Calculated properties

We ran SevenNet-0 (machine-learned potential) on a free-standing 2D crystal of TaNbPdS<sub>6</sub> and found that its energy of mixing from Ta2PdS6 and Nb2PdS6 as such sheets is -1.126 meV/atom. We ran PET-OMat-S (machine-learned potential) on palladium diselenide(001) surface [Pa-3, No. 205] (d<sub>slab</sub> = 6.3 Å) and found that its surface energy is 0.19 J/m2. We ran PET-MAD-S 1.6 (machine-learned potential) on ordered K<sub>4</sub>Sb<sub>0.5</sub>P<sub>2.5</sub> [Amm2, No. 38] and found that its bulk modulus is 20 GPa. When a neutral Si vacancy (V<sub>Si</sub>) in Y<sub>2</sub>GeSiO<sub>7</sub> [Cm, No. 8] (simulation box of 55 atoms) is calculated with PBEsol, the mean outward shift of the defect site's first shell of neighbours is 0.142 Å and the largest shift of a host atom is 0.593 Å. When manganese monophosphide(100) surface [Pnma, No. 62] (d<sub>slab</sub> = 7.8 Å) is calculated with LDA (remark: doubtful), the work function is 5.16 eV. When a S substitutional on F (S<sub>F</sub>) (4-fold site) in SrCdF<sub>4</sub> [R-3m, No. 166] (substitution level 1/16) is calculated with PBEsol, the net spin moment of the cell is 1 μB and the largest spin moment on one atom is 0.530 μB. When Ga<sub>3</sub>P<sub>2</sub>As [P3m1, No. 156] is calculated with LDA (remark: doubtful: it includes the strain energy of another functional's geometry), the formation energy is -0.36 eV/atom. We ran PBE on sodium yttrium tetrafluoride(11-20) surface [R-3m, No. 166] (d<sub>slab</sub> = 5.9 Å) and found that its electron affinity is 2.12 eV.